First-principles data

Task: estimate the HSE06 hybrid DFT result for wurtzite GaN doped with 25% Sc on the cation sites (stress-free, one quasi-random Ga36Sc12N48 cell) (remark: the same calculation in r2SCAN+rVV10 missed its lab check).
Answer: basal-plane high-frequency permittivity ε_∞,11, 3 ∥ c 5.30 and high-frequency relative permittivity ε_∞ along c 5.45

Q: What does r2SCAN-D4//ωB97X-D3(BJ) give for the gas-phase dissociative electron attachment e⁻ + SiMe(NH2) → Si(NH2)⁻ + CH3 (remark: not checked against measurements; a ground state's spin is unsure)?
A: The E_th (thermochemical, 0 K) is 2.69 eV.

Task: estimate the RPBE-D3//r2SCAN+rVV10 result for ZrCp2Cl2 adsorbed on α-cristobalite SiO2(101) with 4.9 single silanols per nm² (coverage 0.61 per nm², intact) (remark: the same calculation in r2SCAN+rVV10 missed its lab check).
Answer: E_slab+ads − E_slab − E_ads,free -0.79 eV

Q: What does HSE06 hybrid DFT give for the Cr_Hf defect in monoclinic HfO₂ (net spin 3 μB at charge -1 and 4 μB at charge -2) (remark: the host also self-traps holes; such energies were too low in their lab check)?
A: The vertical optical emission energy, defect to valence band, charge -2 before capture is 2.44 eV.

Task: estimate the r2SCAN meta-GGA result for a Zn atom (bonded to 4 O; 3.43 Å from the defect) at an O vacancy holding one H (charge +1; as H on metal; the missing O was bonded to 2 Ga and 1 Zn; nearest metals Zn at 2.2 Å, Ga at 2.2 Å, Ga at 2.4 Å, Zn at 2.8 Å and Ga at 3.2 Å) in amorphous InGaZnO₄ (a-InGaZnO₄) (remark: such values missed their lab check; a learned potential made the glass).
Answer: ⁶⁷Zn quadrupolar coupling constant C_Q 20.1 MHz and electric field gradient asymmetry parameter 0.41

Task: estimate the r2SCAN meta-GGA result for an O atom (bonded to 3 Ga; 2.50 Å from the defect) (the lower in shift of 2 such) at interstitial H (charge -1; as H on metal; nearest metals Ga at 1.5 Å, Ga at 1.9 Å, Ga at 2.9 Å, Ga at 3.2 Å and Ga at 3.3 Å) in amorphous Ga₂O₃ (a-Ga₂O₃) (remark: not checked against measurements; a learned potential made the glass; usually not the lowest form at this charge; without the cell's charged background, about 0.2 eV higher per unit of positive charge; with the core hole its sign may differ).
Answer: O 1s BE shift (initial state only) vs. mean O BE of the defect-free film 0.21 eV and O 1s binding energy shift without final-state effects, relative to the same atom in the absence of the defect -0.16 eV

Q: What does vdW-DF2 give for COS adsorbed on bare Mo(110) (coverage 0.89 per nm², intact) (remark: the same calculation in r2SCAN+rVV10 missed its lab check; partly dissociated, with a bond stretched by over 18%; at best metastable, as a reacted form is lower in r2SCAN+rVV10)?
A: The E_slab+ads − E_slab − E_ads,free is -1.81 eV.

Task: estimate the TASK result for near-interfacial nitrogen vacancy in the Al₂O₃/GaN(0001) system (1.5 Å into the GaN from interface 1, the Ga face, (0001), of GaN against Al2O3, at a site bonded to 4 Ga) (remark: one site in one model; the defect moves or rebonds away from this site; includes a wider rearrangement of the stack; the same calculation in HSE06 missed its lab check).
Answer: +1/-1 CTL relative to the GaN VBM 2.84 eV

Q: What does r2SCAN on r2SCAN+rVV10 geometries give for a Cl atom (in Cl2MoO; bonded to Mo, and to W of the surface) of the adsorbed product of the step MoO2Cl2 → MoOCl2* + O* on W(110) (clean surface) (coverage 0.88 per nm²) (remark: the product may have lower forms)?
A: The atoms-in-molecules (AIM) charge on Cl in the ground state is -0.64 e, the net Bader charge of the core-ionized chlorine atom, core-hole charge included is -0.07 e and the adsorbate Bader electron gain in the core-hole state (overstates charge transfer) is 0.63.

Q: What does rev-vdW-DF2//r2SCAN+rVV10 give for the etch step (*Si)SiF3 → *SiF + SiF2(g) (SiF2 leaving; once the site has reacted with 2 F2; Ge in place of one of the site's Si neighbours) on (2×1) Si(100) with F on every dimer atom, one each (1.18 nm² cell) (remark: r2SCAN+rVV10 missed its lab check on barriers)?
A: The activation energy barrier is 2.02 eV, the E_TS − E_intermediate for the reverse step is 0.07 eV and the overall activation barrier including product desorption (maximum energy increase from any state to a subsequent one) is 2.15 eV.

Q: What does PBEsol on HSE06 geometries give for the In_Si defect in 4H-SiC (4H polytype, charge 0, spin 1/2, on the hexagonal site of Si, about C1 symmetry)?
A: The net spin magnetization summed over all C sites is 0.89 electrons, the net spin magnetization summed over all In sites is 0.04 electrons and the net spin magnetization summed over all Si sites is 0.08 electrons.

Task: estimate the DD-RSH-CAM result for the Se_O defect in wurtzite ZnO (remark: the host's gap may be too wide).
Answer: (2+/0) charge transition level above the VBM 1.31 eV and (2+/0) charge transition level below the CBM 2.63 eV

Q: What does scalar-relativistic r2SCAN give for a free pair of neutral beryllium and arsenic atoms (lowest electronic state found, positive if the As end is positive)?
A: The permanent dipole moment (PDM) at R = 0.8 Å is 0.86 D, the permanent dipole moment (PDM) at R = 0.9 Å is 0.64 D, the permanent dipole moment (PDM) at R = 1 Å is 0.11 D, the permanent dipole moment (PDM) at R = 1.1 Å is -0.74 D, the permanent dipole moment (PDM) at R = 1.2 Å is -1.54 D and the permanent dipole moment (PDM) at R = 1.3 Å is -2.08 D.

Task: estimate the r2SCAN+rVV10//rev-vdW-DF2 result for the reaction CH3C(CH)CH3* → CH3C(C)CH3* + H* on Al/Co-terminated CoAl(110) (remark: not checked against measurements; the slab's lower magnetic state isn't used).
Answer: Δ_rE for separately adsorbed species -0.76 eV

Task: estimate the r2SCAN with HSE06 band edges result for vanadium replacing Si in sinoite (Si₂ON₂) (with the pure elements as reservoirs) (remark: not checked against measurements).
Answer: formation energy with the Fermi level at midgap 1.82 eV and favored charge state for the Fermi level at the gap center 0.00 e

Task: estimate the r2SCAN+rVV10//rev-vdW-DF2 result for *RhCl(PF₃) → *Rh(PF₃) + *Cl over Rh(111) (remark: the same calculation in rev-vdW-DF2 missed its lab check; the slab's lower magnetic state isn't used).
Answer: forward barrier E_a,fwd, referenced to the adsorbed reactant 0.40 eV

Q: What does HSE06 ΔSCF give for an added Si atom (bonded to 4 O at 1.63 to 1.69 Å; 2.6 Å into the amorphous InGaZn4O7 from the interface) at Si on Zn's site with added H (charge +3; 2.3 Å into the amorphous InGaZn4O7 from the interface) in a stack of a-Al₂O₃/a-InGaZn₄O₇ stack (remark: atoms' shifts narrowly missed their lab check; one small model of the interface; includes a wider rearrangement of the stack)?
A: The Si 2p photoelectron binding energy E_b (from the a-InGaZn₄O₇ valence-band top, scale anchored to one experimental line) is 101.21 eV.

Task: estimate the HISS result for the Rhᵢ defect in beta-Si₃N₄ in P6₃/m (net spin 2 μB at charge +1 and 1 μB at charge 0) (remark: such barriers missed their lab check, and real ones can be far lower).
Answer: Marcus-theory energy barrier to electron capture, initial charge +1 1.14 eV

Task: estimate the rev-vdW-DF2 result for the elementary step cyclo[CH₂CH₂CH₂CH₂CH₂]* → cyclo[CH₂CH₂CH₂CH₂CH]* + H* on the Ru(10-15) surface (remark: this method missed its lab check).
Answer: forward barrier E_a,fwd, referenced to the adsorbed reactant 0.18 eV and E_TS − E(gas-phase reactant) -0.61 eV

Task: estimate the harmonic transition-state theory on optB88-vdW//rev-vdW-DF2 result for the reaction AlH3(N(CH3)3)* → AlH2(N(CH3)3)* + H* on Al-terminated RuAl(100) precovered with 1.9 tmm per nm² (1.07 nm² cell, tmm: trimethylenemethane) (remark: the same calculation in rev-vdW-DF2 missed its lab check on clean surfaces' barriers; may be too fast, as any rise to the separated fragments isn't counted).
Answer: log10 of the forward rate constant in s⁻¹ at 200 °C 3.5, log10 of the forward rate constant in s⁻¹ at 300 °C 5.2, log10 of the forward rate constant in s⁻¹ at 400 °C 6.4 and log₁₀ of the reaction probability per gas-surface collision at 300 °C, without blocking by the layer 0.0

Q: What does optB86b-vdW give for an antiparallel bilayer of H-WTe2 on H-MoTe2 in AbA BaB stacking (sites lettered from the bottom, anions in capitals, strained to a common lattice) (remark: not checked against measurements)?
A: The valence band edge E_v relative to the vacuum above the top surface is -4.850 eV and the CBM energy referenced to the top-surface vacuum level is -3.902 eV.

Task: estimate the PBE0-D3(BJ)//ωB97X-D3(BJ) result for the abstraction reaction TaCl₅ + H → TaCl₄ + HCl in the gas phase (remark: the same calculation in ωB97M-V missed its lab check on transition metals' reaction enthalpies; strong spin-orbit coupling is left out).
Answer: ΔH of reaction at 298 K -72.3 kJ/mol

Task: estimate the HISS result for a Si dangling bond (backed by three C) with P in place of the Si near the interface of SiO2 on the polar faces of 4H-SiC (0.8 Å into the 4H-SiC from interface 1, the Si face, (0001), of 4H-SiC against SiO2) (remark: one site in one model; not checked against measurements).
Answer: passivation reaction energy (negative if exothermic) exchanging atoms with black P and Si (Fermi level at mid-gap of 4H-SiC) -0.02 eV

Task: estimate the r2SCAN+rVV10 result for pseudomorphic Ni on Co(0001).
Answer: lattice mismatch strain with respect to the film's own fcc (111) (positive for a film in tension) 0.5 %